Computed values

At the rev-vdW-DF2 level, an adlayer of CN on Mo/Si-terminated tetragonal MoSi2(110) (1.25 nm² cell) (remark: at best metastable in rev-vdW-DF2) shows a φ (coverage 8.0 nm⁻²) of 7.70 eV and a Bader net charge per adsorbed species (mean) at 8.0/nm² of -0.84 e. According to PBEsol on rescaled r2SCAN geometries, a freestanding NW (wire axis ∥ [010], D = 0.74 nm) of IrSi (Pnma) (10 atoms per repeat, as Ir5Si5) (remark: this method missed its lab check on elements' work functions) has a work function of 4.65 eV. At the r2SCAN+rVV10 level, bare Rh(111) (0.99 nm² cell) (remark: r2SCAN+rVV10's magnetism here may be an artefact) shows a work function of 5.22 eV. At the r2SCAN+rVV10 level, a full inhibitor layer of butanethiol (bound by BuSH → C4H9S* + ½ H2) on clean Mo(110) surface (1.54 nm² cell, 5.9 molecules per nm²) shows a work function of 2.61 eV. At the DFT (r2SCAN) level, a free-standing 0.46 nm thick (111) film of Al (Fm-3m) (2 atomic layers) (remark: this method missed its lab check on elements' work functions) shows a work function of 4.22 eV. At the PBEsol on rescaled r2SCAN geometries level, a free-standing 0.64 nm diameter [100] nanowire of NiSi (Pnma) (14 atoms per repeat, as Ni7Si7) (remark: this method missed its lab check on elements' work functions; partly reconstructed from the ideal cut) shows a work function of 4.74 eV. According to rev-vdW-DF2, an adlayer of CH3O on Al-terminated γ-TiAl(110) (1.37 nm² cell) (remark: the surface itself rearranges; at best metastable in rev-vdW-DF2; may be far too high, as forms that rebuild the surface were set aside) has a φ (coverage 11.7 nm⁻²) of 2.47 eV, a φ (coverage 13.1 nm⁻²) of 2.58 eV and a Bader net charge per adsorbed species (mean) at 13.1/nm² of -0.88 e. At the DFT (r2SCAN) level, a free-standing (100) slab, 1.84 nm thick, of Al3Sc (Pm-3m) (9 atomic layers, both faces Al-terminated) (remark: this method missed its lab check on elements' work functions) shows a work function of 4.43 eV. According to r2SCAN on rescaled PBEsol geometries, a free-standing 2.94 nm thick (111) film of Pt (Fm-3m) (13 atomic layers) (remark: this method missed its lab check on elements' work functions) has a work function of 5.78 eV. At the r2SCAN+rVV10 level, Co(0001) carrying one adatom (1.31 nm² cell) shows a work function of 4.73 eV. At the rev-vdW-DF2//r2SCAN+rVV10 level, a rearranged form of bare C54-TiSi2(001), after adsorbing 23.0 H per nm² (1.57 nm² cell) (remark: a rebuilt layer, which a real surface needn't reach) shows a work function of 4.27 eV and a Φ(modified) − Φ(unmodified) of -0.31 eV. At the RPBE on rescaled r2SCAN geometries level, a free-standing (100) slab, 1.71 nm thick, of PtAl (P213) (14 atomic layers, both faces Al/Pt-terminated and cut 0.92 Å above the next Al/Pt layer) (remark: this method missed its lab check on elements' work functions) shows a work function of 4.33 eV. At the DFT (r2SCAN) level, a free-standing (111) slab, 0.67 nm thick, of Ta (Im-3m) (7 atomic layers) (remark: this method missed its lab check on elements' work functions; magnetic here, unlike the bulk, perhaps spuriously) shows a work function of 3.85 eV. At the rev-vdW-DF2 level, an overlayer of C atoms on TiSi(210) (Si termination, b < c < a) (0.97 nm² cell) (remark: the surface itself rearranges) shows a φ (coverage 4.1 nm⁻²) of 4.55 eV, a Bader net charge per adsorbed species (mean) at 4.1/nm² of -2.14 e, a φ (coverage 6.2 nm⁻²) of 4.77 eV, a Bader net charge per adsorbed species (mean) at 6.2/nm² of -2.19 e, a φ (coverage 8.2 nm⁻²) of 4.82 eV and a Bader net charge per adsorbed species (mean) at 8.2/nm² of -2.07 e. According to r2SCAN+rVV10, TiN(111) with F adsorbed at full coverage in the would-be N positions of the next layer (0.93 nm² cell) has a work function of 4.31 eV. At the r2SCAN+rVV10 level, pseudomorphic Fe on monolayer h-BN (1 monolayer) shows a work function of 4.91 eV, a shortest adlayer–N(substrate) interatomic distance, first adlayer of 2.40 angstrom, a Bader partial charge per atom in the first layer of 0.08 e, an abs(m_s) per atom in the topmost layer, Hirshfeld partitioning of 2.98 Bohr magnetons and a d-band centre of the outermost atomic layer, referenced to the Fermi energy of -1.16 eV. At the rev-vdW-DF2//r2SCAN+rVV10 level, Ir(111), with a quarter layer of O in fcc hollows (2×2) (1.02 nm² cell) shows a work function of 5.85 eV. According to r2SCAN+rVV10, one Ca atom on a free-standing graphene monolayer with a divacancy and 4 substitutional O at its rim (where it lands, in a periodic sheet of 70 atoms) has a φ on the metal-atom side of 4.10 eV. According to PBEsol on rescaled r2SCAN geometries, a free-standing (100) slab, 1.21 nm thick, of NbAs (I41md) (7 atomic layers) (remark: this method missed its lab check on elements' work functions) has a work function of 4.61 eV. According to RPBE//r2SCAN+rVV10, initially bare W(110), after adsorbing 4.7 H per nm² (0.85 nm² cell) (remark: r2SCAN+rVV10 missed its lab check on level shifts) has a work function of 4.55 eV and a Φ(modified) − Φ(unmodified) of -0.10 eV. According to RPBE//r2SCAN+rVV10, O-covered Cu(111) at a coverage of 9.1 O atoms/nm², starting from the clean surface (0.66 nm² cell) (remark: a rebuilt layer, which a real surface needn't reach; r2SCAN+rVV10 missed its lab check on level shifts) has a work function of 4.52 eV and a Φ(modified) − Φ(unmodified) of -0.15 eV. According to r2SCAN+rVV10, one Co atom on free-standing graphene with a four-atom hole (one C and its three neighbours) whose 6 rim atoms each carry one H (where it lands, in a periodic sheet of 74 atoms) has a φ on the metal-atom side of 3.99 eV. According to rev-vdW-DF2, Ru(0001) slab with a NH3 adsorbate layer (1.02 nm² cell) has a φ (coverage 3.9 nm⁻²) of 2.96 eV, a Bader net charge per adsorbed species (mean) at 3.9/nm² of 0.05 e, a φ (coverage 4.9 nm⁻²) of 2.73 eV, a Bader net charge per adsorbed species (mean) at 4.9/nm² of 0.02 e, a φ (coverage 5.9 nm⁻²) of 2.57 eV and a Bader net charge per adsorbed species (mean) at 5.9/nm² of -0.01 e. At the r2SCAN+rVV10 level, one Hf atom on free-standing graphene with a single C vacancy (where it lands, in a periodic sheet of 71 atoms) shows a φ on the metal-atom side of 3.37 eV.